Within r2SCAN+rVV10 with HSE06 band edges, P63/mmc Re(0001) on Fm-3m CaS(100), fit 2 (remark: this method failed a lab check: a barrier's change between two metals on one substrate) is found to have a Schottky barrier Φn of 0.524 eV and a Schottky barrier Φp of 2.87 eV.
Within r2SCAN+rVV10, Pm-3m Ti₃InN (100)/Fm-3m TiN (100) is found to have a work of interfacial separation of 4.31 J m⁻², a shortest distance across the interface of 2.05 Å and a V_CPD of 0.900 eV.
F-43m InAs(110) on Fm-3m SnTe(110) was studied in r2SCAN+rVV10, where its work of interfacial separation equals 0.765 J m⁻², its shortest distance across the interface equals 2.91 Å and its interface dipole equals 0.000567 eV.
Within r2SCAN+rVV10 with HSE06 band edges, I-42d CaGeN₂ (100) on a P2₁/m TiS₃ (101) substrate is found to have a valence-band edge of CaGeN₂ above that of TiS₃ of -1.07 eV and a conduction-band edge of CaGeN₂ above that of TiS₃ of 1.85 eV.
the 2D heterostructure CdCl₂/PtSTe was studied in r2SCAN+rVV10 with HSE06 band edges, where its conduction-band edge of CdCl₂ above that of PtSTe equals 0.186 eV.
P63/mcm Sc5Si3(10-10) on P-3m1 La2O2Se(01-11) was studied in r2SCAN+rVV10, where its shortest distance across the interface equals 2.12 Å and its interface dipole equals 0.727 eV.
P4/nmm WO3(001) on Fm-3m K2O(111) was studied in r2SCAN+rVV10, where its work of interfacial separation equals 0.716 J m⁻², its shortest distance across the interface equals 2.56 Å and its interface dipole equals 3.86 eV.
Within r2SCAN+rVV10, P63/mmc NbSe2(0001) on P-3c1 Mg4Nb2O9(0001) is found to have a shortest distance across the interface of 2.72 Å and an interface dipole of 0.197 eV.